Computed values

Crystal & Space group & Case & Theory & Remark & Formation enthalpy [eV] \\
\hline
Ba2Ag3In4Ga & P-4m2 & neutral Ba vacancy, 30-atom cell, from the pure elements & N12 & doubtful: it includes the strain energy of another functional's geometry & 3.05 \\
Cd5SSe3Te & Cm & neutral Se vacancy (site 2 of 3), 30-atom cell, from the pure elements & DFT-HSE06 & - & 3.13 \\
tetragonal Co$_{2}$Ga$_{2}$Sr & I4/mmm & neutral $\mathrm{V_{Co}}$, 25-site supercell, all Δμ = 0 relative to the elemental phases & DFT-PBEsol & - & 0.37 \\
tetragonal O$_{4}$TaV & I4$_{1}$md & neutral $\mathrm{Vac_{O}}$ (next to 2 Ta and 1 V), 36-site supercell, all Δμ = 0 relative to the elemental phases & r2SCAN+D3(BJ)-ATM & doubtful: it includes the strain energy of another functional's geometry & 6.34 \\
monoclinic BaGa$_{4}$O$_{7}$ & C2/c & neutral $\mathrm{V_{Ga}}$ (site 2 of 2), 24-site supercell, all Δμ = 0 relative to the elemental phases & DFT-PBEsol & - & 10.01 \\
tetragonal AuBr$_{4}$Cl$_{2}$Cs$_{2}$Cu & I4/mmm & neutral $\mathrm{V_{Cs}}$, 30-site supercell, all Δμ = 0 relative to the elemental phases & DFT-PBEsol & doubtful & 4.65 \\
YCu3Al2 & Cmcm & neutral Cu-on-Al antisite, 24-atom cell, from the pure elements & DFT-r2SCAN & - & 0.71 \\
hexagonal AgAu$_{3}$In$_{3}$Pd$_{2}$ & P-62m & neutral $\mathrm{Ag_{In}}$, 27-site supercell, all Δμ = 0 relative to the elemental phases & GAM & doubtful: it includes the strain energy of another functional's geometry & 0.48 \\
triclinic Al$_{3}$As$_{5}$Ga$_{3}$P & P1 & neutral $\mathrm{Al_{i}}$, 24-site supercell, all Δμ = 0 relative to the elemental phases & DFT (LDA) & doubtful: it includes the strain energy of another functional's geometry & 2.17 \\
monoclinic SiY$_{2}$Zn$_{5}$ & P2$_{1}$/m & neutral $\mathrm{O_{i}}$, 32-site supercell, all Δμ = 0 relative to the elemental phases & DFT-PBEsol & - & -3.42 \\
tetragonal Ge$_{2}$Ru$_{2}$Sc & I4/mmm & neutral $\mathrm{Ru_{Sc}}$, 25-site supercell, all Δμ = 0 relative to the elemental phases & DFT-HSE06 & doubtful: it includes the strain energy of another functional's geometry & 4.38 \\
triclinic Mo$_{4}$S$_{2}$Se$_{3}$Te$_{3}$ & P1 & neutral $\mathrm{V_{Se}}$ (site 1 of 3), 24-site supercell, all Δμ = 0 relative to the elemental phases & r2SCAN+rVV10+SOC & doubtful: it includes the strain energy of another functional's geometry & 3.16 \\
hexagonal Te$_{2}$Ti$_{6}$Zn & P-62m & neutral $\mathrm{V_{Ti}}$ (11-fold site), 27-site supercell, all Δμ = 0 relative to the elemental phases & PET-MAD-S 1.6 (machine-learned potential) & - & 1.60 \\
orthorhombic PdTa$_{2}$ & Fmmm & neutral $\mathrm{Ta_{Pd}}$, 27-atom supercell, Ta-rich conditions & r2SCAN-L & doubtful: it includes the strain energy of another functional's geometry & 1.12 \\
monoclinic AsH$_{2}$MnO$_{5}$ & C2/c & neutral $\mathrm{V_{Mn}}$, 36-site supercell, all Δμ = 0 relative to the elemental phases & DFT-PBEsol & not the ground state & 5.24 \\
monoclinic BiFO$_{2}$Pb & P2$_{1}$/m & neutral $\mathrm{V_{O}}$ (next to 1 Bi and 3 Pb), 30-site supercell, all Δμ = 0 relative to the elemental phases & r2SCAN+rVV10 & - & 3.95 \\